Computed values

bare Ru(0001), reaction HfCp(NMe2)3 → C11H22HfN3* + H* (by C-H scission; HfCp(NMe2)3 = (cyclopentadienyl)tris(dimethylamido)hafnium) at a full inhibitor layer of benzenethiol (bound by PhSH → C6H5* + S* + ½ H2; 1.9 per nm²), 1.57 nm² cell, gas at 10 Pa / transition-state theory on r2SCAN+rVV10 (remark: not checked against measurements; a product has no bond to the surface, and might desorb; the inhibitors move aside, over an unknown barrier; with estimated vibrations) / log10 of the reverse rate constant in s⁻¹ (250 °C) 5.2
amorphous In-Ga-Zn oxide (In:Ga:Zn = 1:3:2), Ga atom (bonded to 4 O at 1.81 to 1.91 Å), defect-free, quenched sample 1 / LAK on r2SCAN geometries (remark: such values missed their lab check; a learned potential made the glass) / quadrupole coupling C_Q of ⁷¹Ga -21.8 MHz
4H-SiC, F(C), 4H, C(k) site, q = 0, S = 1/2, approx. Cs symmetry / PBEsol on HSE06 geometries / net spin on all the C atoms 0.30 electrons / net spin on all the F atoms 0.02 electrons / net spin on all the Si atoms 0.68 electrons
the aqueous half-reaction [RuOF5]⁻ + 2 H⁺ + 2 e⁻ ⇌ [RuF5(H2O)]⁻ / LC-ωPBE-D3(BJ)/SMD//B3LYP-D4 with no outer waters (remark: the same calculation in ωB97M-V/SMD missed its lab check; the method's mean absolute error on like measurements is 0.44 V; a closed shell was kept, though an open one is lower) / standard reduction potential vs SHE 1.93 V
gas-phase dissociative electron attachment e⁻ + Sn(allyl)Me3 → Sn(allyl)Me2⁻ + CH3 / PBE0-D3(BJ)//ωB97X-D3(BJ) (remark: not checked against measurements) / thermochemical threshold energy at 0 K 1.14 eV
cyclo[C(CH3)CH2CH2CHCH] adsorbed on Si-terminated HfSi(210) (axes b < c < a) / rev-vdW-DF2 (remark: this method missed its lab check) / formation energy (against CH4(g) and H2(g)) 4.99 eV
gas-phase dissociative ionization e⁻ + SiCl(OMe)2 → SiCl(OMe) + OCH3⁺ (rearranged) + 2 e⁻ / r2SCAN-D4//ωB97X-D3(BJ) (remark: not checked against measurements) / thermochemical threshold energy at 0 K 10.38 eV
Ir (Fm-3m), Cl(i) migration, Cl2 atmosphere at 1 bar, treated as a dilute solid solution with no compound precipitation / r2SCAN+rVV10 + harmonic transition-state theory on rescaled r2SCAN geometries and vibrations (remark: not checked against measurements; the small cell strains the interstitial, raising its energy; the small cell strains the saddle, raising its energy) / log10 of the permeability in atoms/(m s) (100 °C) -122.8 / log10 of the permeability in atoms/(m s) (400 °C) -60.3 / log10 of the permeability in atoms/(m s) (800 °C) -31.3
reaction H2* → 2 H* on Al-terminated γ-TiAl(110) / RPBE//rev-vdW-DF2 (remark: a lower path, on which other bonds change too, may exist) / activation barrier from the adsorbed reactant 1.04 eV / energy of the transition state relative to the gas-phase reactant 1.04 eV
amorphous HfO2 with 6.7 OH/nm², dimethylbis(methylcyclopentadienyl)hafnium adsorbed on a full inhibitor layer of butanethiol (bound by BuSH + OH* → C4H9S* + H2O; 3.3 per nm²), less one molecule per cell,, 1.19 nm² periodic slab model / HSE06-D3(BJ)//r2SCAN+rVV10 (remark: not checked against measurements; one patch of a glass that a learned potential made) / molecular adsorption energy (negative if bound) -0.99 eV
a-SiOₓ (x = 1.5, Si44O66 model), reaction Si-O + HF → Si-F + H-O of one molecule with one Si-O bond, averaged over 3 representative bonds / r2SCAN on r2SCAN+rVV10 geometries (remark: the same calculation in r2SCAN+rVV10 missed its lab check on reaction energies; the glass is a bond-switching model) / reaction energy (from the free gas and the empty glass, negative if favourable) 0.38 eV
amorphous InGaZnO4 of low density (5.53 g/cm³), Zn atom (bonded to 4 O; 3.98 Å from the defect) at an O vacancy holding two H (charge 0; as two H on metals; the missing O was bonded to 2 In and 1 Zn; nearest metals In at 2.0 Å, Zn at 2.1 Å, In at 2.1 Å, Zn at 3.6 Å and Zn at 3.6 Å) / r²SCAN (remark: such values missed their lab check; a learned potential made the glass) / quadrupole coupling C_Q of ⁶⁷Zn 24.3 MHz / field-gradient asymmetry η 0.45
Si(111) with an on-top Cl monolayer (one per top Si) in which F replaces Cl at an areal density of 7.8 nm⁻², recoil ejection of SiF from the surface, whole SiF group kicked along the outward surface normal, 3 Si–Si bonds to the surface, group's Si atom 1.61 Å below the topmost atom, 1.15 nm² cell, 0 K / HSE06 on r2SCAN geometries (remark: the same calculation in r2SCAN missed its lab check on differences between elements' cohesive energies) / frozen-atom removal energy (to take neutral SiF far away with every atom frozen) 6.21 eV
amorphous TiO2 with 4.1 OH per nm², reaction C4H10O3P* + H2 → BuPO3H2 + H* at a full inhibitor layer of butylphosphonic acid (bound by BuPO3H2 + OH* → PC4H10O3* + H2O; 3.4 per nm²), 1.46 nm² cell, gas at 10 Pa / transition-state theory on r2SCAN+rVV10 (remark: this method missed its lab check on layers' densities and losses; a lower path may exist; no saddle was found; one patch of a glass that a learned potential made) / log10 of the reaction probability per collision (250 °C) -28.0
the gas-phase reaction SiH2(NHtBu)2 → SiH(NHtBu)2 + H / a collision-limit estimate on CCSD(T)//PBE0-D3(BJ) (remark: not checked against measurements) / log10 of an upper bound on the high-pressure rate constant in s⁻¹ (200 °C) -26.4 / log10 of an upper bound on the high-pressure rate constant in s⁻¹ (300 °C) -18.8 / log10 of an upper bound on the high-pressure rate constant in s⁻¹ (400 °C) -13.4
polar orthorhombic (Pca21) ZrO2 with Ba on 3.12% of the cation sites and compensating vacancies on 1.56% of the O sites, (111) film at -3% biaxial strain, one quasi-random Zr31BaO63 cell, lowest unconstrained path found for polarization reversal in 32 formula units / HSE06 on r2SCAN+rVV10 geometries / calculated band gap (at the transition state) 5.22 eV